Calculated properties

## Mg2GaVO6 (No. 146)
DFT-PBEsol results
average electron effective mass: 1.23 m_e

## TiGa7 (No. 225)
DFT-HSE06 results
calculated band-gap energy: 0.00 eV

## ScPtCuGa (No. 216)
DFT-PBEsol results
calculated band-gap energy: 0.00 eV

## Ga5Al2N7 (No. 44), Imm2 atomic arrangement with 29% mixed pairs
SOGGA results
calculated minimum direct band gap: 2.094 eV